Calculated properties

DFT-r2SCAN predicts that hydrogen interstitial near the interface between monoclinic HfO2(001) and amorphous SiO2 (0.6 Å into the monoclinic HfO2 from interface 2, bonded to 1 O at charge +2, bonded to 1 Hf + 1 Si at charge -1) (remark: one site in one model; a metastable level in HSE06; a lower state of another sort isn't counted; the H stays a proton, with its electrons on the stack's own atoms; its depth differs with its charge; the same calculation in HSE06 missed its lab check) has a CTL (+1/0) relative to the m-HfO2 VBM of 4.19 eV and a CTL (0/-1) relative to the m-HfO2 VBM of 2.42 eV.